We ran r2SCAN meta-GGA on a Ga atom (bonded to 4 O; 3.04 Å from the defect) at interstitial H (charge -1; as H on metal; nearest metals In at 1.8 Å, Ga at 3.0 Å, Ga at 3.0 Å, In at 3.0 Å and Zn at 3.1 Å) in amorphous InGaZnO4 of low density (4.75 g/cm³) (remark: not checked against measurements; a learned potential made the glass; usually not the lowest form at this charge; without the cell's charged background, about 0.2 eV higher per unit of positive charge; with the core hole its sign may differ) and found that its initial-state Ga 1s binding energy relative to the average for gallium in the defect-free film is 0.40 eV and its initial-state gallium 1s core-electron binding energy minus that of the same atom without the defect is -0.15 eV.
We ran rev-vdW-DF2//r2SCAN+rVV10 on the reaction [CH3O3S]* + HfCl4 → Cl* + [CH3O3S]HfCl3 at a full inhibitor layer of methanesulfonic acid (bound by MeSO3H + OH* → CH3SO3* + H2O; 3.4 per nm²), less one molecule per cell, on a-SiO2 with an OH site density of 4.1 sites/nm² (in-plane cell area 1.45 nm²) (remark: not checked against measurements; one patch of a glass that a learned potential made; the separated products may be too high; the slab has a lower form) and found that its energy of the separated products relative to the separated reactants is 0.28 eV.